Crystal; Symmetry; Case; Theory; E_vac − EF [eV]; measured
IrW; P4/mmm; (100) surface plane; DFT (r2SCAN); 4.51; -
ThSi; Cmcm; (131) surface plane; DFT (r2SCAN); 2.94; -
V₃O; C2/m; (20-1) surface plane; DFT (r2SCAN); 3.38; -
InLa₂Ge₂; P4/mbm; (211) surface plane; DFT (r2SCAN); 3.39; -
fcc Fe; Fm-3m; (311) surface plane; DFT (r2SCAN); 4.24; Fe (γ, Fm-3m): work function 4.68 eV (photoelectric)
PmAl3; P63/mmc; (20-21) surface; DFT (r2SCAN); 3.97; -
BaSrScGaSnO3; P4/nmm; (201) surface; DFT (r2SCAN); 2.66; -
Ga₂W; Cmcm; (111) surface plane; DFT (r2SCAN); 4.57; -
eta-Hf₃N₂; R-3m; (01-15) surface plane; DFT (r2SCAN); 3.26; -
Ti₂HfSi₆; Cmcm; (103) surface plane; DFT (r2SCAN); 4.22; -
PtScGe; Pnma; (201) surface plane; DFT (r2SCAN); 3.85; -
Au₂CuZr₆; Fmmm; (010) surface plane; DFT (r2SCAN); 3.94; -
HfTa2Ga4; I4/mmm; (101) surface; DFT (r2SCAN); 4.55; -
CoFe₃Ti₄; R-3m; (01-12) surface plane; DFT (r2SCAN); 3.61; -
Ni₃B; Pnma; (111) surface plane, nonmagnetic calculation; r2SCAN+rVV10; 4.81; -
PtGe₂Si₃As₂; P-1; (011) surface plane; r2SCAN+rVV10; 4.87; -